Formula, Space group, Method, Remark, Enthalpy of formation [eV per atom]
monoclinic ScSbSe2Te, "Cm, monoclinic", N12, doubtful: it includes the strain energy of another functional's geometry, -0.81
RbKPtTe2, Imm2, DFT-r2SCAN, -, -0.96
monoclinic Mo3Re2S10, "Cm, monoclinic", r2SCAN+D3(BJ), -, -0.82
hexagonal Nb4SnC2S, "P-6m2, hexagonal", DFT-HSE06, doubtful: it includes the strain energy of another functional's geometry, -0.77
monoclinic HfTi3V2Ta4C10, "Pm, monoclinic", MACE-MPA-0 (machine-learned potential), -, -0.70
Y2FeGa6, Fm-3m, DFT-PBEsol, -, -0.56
Ni3AgCu4, Pmm2, optPBE-vdW, -, 0.08
trigonal Sc9Bi3CN2, "P-3m1, trigonal", r2SCAN+SOC, -, -1.00